Simulation summary

| compound | space group | system | measured | theory | WF [eV] |
|---|---|---|---|---|---|
| β-Ta | P4<sub>2</sub>/mnm | (110) face, 2 Ta termination above 2 Ta and 4 Ta | Ta (bcc, Im-3m): work function = 4.8 eV (single crystal, (110) face, thermionic emission) | DFT-r2SCAN | 4.21 |
| L12 Pd<sub>3</sub>Sn | - | (110) face, half a plane of Pd termination above PdSn | - | DFT-r2SCAN | 4.40 |
| Ti<sub>2</sub>ZnN MAX phase | - | (10-10) face, 2 N termination above Ti<sub>2</sub>Zn | - | DFT-r2SCAN | 4.73 |
| PdAuIn2 | P-3m1 | (0001) surface, ending in In over Pd | - | DFT-r2SCAN | 3.69 |
| Cu3Cr8SnS16 | R3m | (10-11) surface, ending in S (out of 3 S) over S, Cu and 2 Cr | - | DFT-r2SCAN | 5.70 |
| HfCu<sub>2</sub>P<sub>2</sub> | P-3m1 | (10-11) face, Cu termination above P | - | DFT-r2SCAN | 4.19 |
| Fe3Co4Si | I4/mmm | (101) surface, ending in Fe over Co, Fe, Co and Fe | - | DFT-r2SCAN | 4.28 |
| MgNbRu<sub>2</sub> | P4/mmm | (101) face, half a plane of Mg termination above Ru | - | DFT-r2SCAN | 3.99 |
| Y<sub>6</sub>Al<sub>2</sub>O | Fm-3m | (110) face, Y<sub>2</sub>Al<sub>2</sub>O termination above 4 Y | - | DFT-r2SCAN | 2.95 |
| RuIrPdPt | P4mm | (101) face, Ru termination above Pt | - | DFT-r2SCAN | 4.85 |
| CaNiSiN | P4/nmm | (101) surface, ending in Ca over Ni | - | DFT-r2SCAN | 2.69 |
| Ti3Te4 | C2/m | (31-3) surface, ending in TiTe2 (out of TiTe4) over Ti | - | r²SCAN+rVV10 | 4.39 |
| ErMgPd | P-62m | (10-10) face, Er termination above Pd | - | DFT-r2SCAN | 3.21 |
| florenskyite (TiFeP) | - | (100) face, half a plane of Ti termination above Fe | - | DFT-r2SCAN | 3.51 |
| Ca<sub>3</sub>Au<sub>2</sub>Ga<sub>4</sub> | C2/m | (001) face, Au termination above CaGa | - | DFT-r2SCAN | 3.71 |
| 6H-ZnSe | - | (10-10) face, ZnSe termination above ZnSe | ZnSe (F-43m): work function = 4.84 eV | DFT-r2SCAN | 4.16 |
| Ba<sub>3</sub>GaO | Pnma | (100) face, Ba termination above BaGaO | - | r²SCAN+rVV10 | 2.14 |
| Y3Mg2RhIr2In | Amm2 | (031) surface, ending in MgIn over RhIr2 | - | DFT-r2SCAN | 3.90 |
| Mn<sub>2</sub>Sb<sub>3</sub>Te | Pm | (101) face, Te termination above Sb | - | DFT-r2SCAN | 4.98 |
| Ca<sub>6</sub>InO<sub>8</sub> | Fm-3m | (100) face, Ca<sub>2</sub>InO<sub>4</sub> termination above O | - | DFT-r2SCAN | 4.85 |
| MgCu2-type CaAl<sub>2</sub> | - | (111) face, half a plane of Al termination above Ca | - | DFT-r2SCAN | 2.79 |
| Rh2MnAl | Fm-3m | (111) surface, ending in half a plane of Rh over Al | - | DFT-r2SCAN | 4.54 |
| cubic Laves phase YCo<sub>2</sub> | Fd-3m | (100) face, Y termination above 2 Co | - | DFT-r2SCAN | 2.73 |
| β-V<sub>2</sub>N | P-31m | (11-21) face, 3 V termination above 2 N | - | DFT-r2SCAN | 4.43 |
| spinel Sn<sub>3</sub>N<sub>4</sub> | Fd-3m | (111) face, half a plane of Sn termination above Sn and 3 N | - | DFT-r2SCAN | 5.43 |
| Ti<sub>2</sub>Ru<sub>3</sub>As<sub>2</sub> | R3m | (10-11) face, As termination above Ru, Ti, Ru, As and Ru | - | DFT-r2SCAN | 4.38 |
| Mo<sub>2</sub>Cr<sub>3</sub>C<sub>2</sub> | C2/m | (001) face, Mo termination above C | - | DFT-r2SCAN | 3.63 |
| NdPt<sub>5</sub> | P6/mmm | (10-11) face, Pt termination above Pt and NdPt<sub>2</sub> | - | DFT-r2SCAN | 4.91 |
| Ba<sub>3</sub>Rh<sub>2</sub>RuO<sub>9</sub> | R3m | (10-11) face, BaO termination above Ba, O, 2 O and Ru | - | DFT-r2SCAN | 2.59 |
| Sc<sub>5</sub>Si<sub>2</sub>Te | I4/mcm | (001) face, Te termination above 2 Sc | - | DFT-r2SCAN | 3.82 |
| FeCo<sub>3</sub> | P4/mmm | (001) face, Co termination above Co and Co | - | DFT-r2SCAN | 3.93 |
| Ti8ON4 | P-4m2 | (001) surface, ending in Ti over O | - | DFT-r2SCAN | 2.92 |